Computed values

With BEEF-vdW, we obtain for monoclinic TiNbTaSi₆ (P2, no. 3) a volume per atom of 14.4 Å³ per atom.

Calculations on monoclinic NSe (C2/c, no. 15) (at 0.5 GPa) with HSE06+D3(BJ) yield a volume per atom of 16.8 Å³ per atom.

Calculations on monoclinic Os₂O₅ (C2/m, no. 12) with HSE03 yield a volume per atom of 12.7 Å³ per atom.

With PBEsol+D3(BJ), we obtain for CdZnSeTe (Pmm2) a volume per atom of 26.9 Å³ per atom.